Simulation summary

Formula; System; Theory; Remark; Isotropic 69Ga hyperfine parameter at the most spin-polarized atom in charge state +1 [MHz]
oxygen vacancy near the a-HfO₂/a-InGaZn₄O₇ interface; d = 5.1 Å from interface 2 into a-InGaZn₄O₇, first shell 2 Ga / 2 Zn; HSE06; "one site in one model; the defect moves or rebonds away from this site; this method missed its lab check"; 1117.8